DFT results

1. monoclinic Cs<sub>2</sub>LaBiS<sub>4</sub> [P2/m, #10]: r2SCAN+rVV10 band center ε_6s − E<sub>VBM</sub> of occupied Bi states -9.54 eV, Bi 6p electron count per atom (filled states) 2.1, S 3p electron count per atom (filled states) 4.9, band center ε_3p − E<sub>VBM</sub> of occupied S states -1.42 eV